First-principles data

According to DFT-PBEsol, ordered Hf$_{0.5}$Ti$_{0.5}$O$_2$ (space group #109) (under biaxial strain of +2.25% in the (001) plane) has a mean electron effective mass of 1.26 m_e.